Task: estimate the DFT code (LDA, charged gate) result for CN|Ge2|CN at +3% strain with 14.5×10¹² holes per cm².
Answer: Stark shift of the gap -10 meV

Task: estimate the VASP (PBE, rigid bands) result for an ultrathin F–Si$_2$Ge$_4$–H layer carrying 8×10¹² holes per square centimeter under 1.5% compression.
Answer: Stark shift of the gap -169 meV

Q: What does r²SCAN give for H|Ge1Si1|H at +0.5% strain with 9×10¹² holes per cm²?
A: The Stark shift of the gap is 20 meV, the gate voltage is -0.902 V and the capacitance-equivalent thickness is 1.72 nm.

Task: estimate the r²SCAN result for H|Si4|CH3 at −2.5% strain with 13×10¹² electrons per cm².
Answer: Stark shift of the gap -48 meV, gate voltage 2.03 V and capacitance-equivalent thickness 1.73 nm